DFT results

- Fe17Tm2C3 in R-3m: r²SCAN minimum Fe–C interatomic distance 1.88 Å, closest Fe–Fe contact distance 2.42 Å, minimum Tm–C interatomic distance 2.50 Å
- Cr2MoSi in P42/mmc: r²SCAN closest Cr–Cr contact distance 2.27 Å, closest Mo–Mo contact distance 2.41 Å, minimum Cr–Si interatomic distance 2.59 Å
- Pt8La3Ca in R3m: r²SCAN closest Pt–Pt contact distance 2.73 Å, minimum La–Pt interatomic distance 3.16 Å, minimum Ca–Pt interatomic distance 3.18 Å
- Rh12Y2As7 in P-3: r²SCAN minimum Rh–As interatomic distance 2.40 Å, minimum Y–As interatomic distance 3.07 Å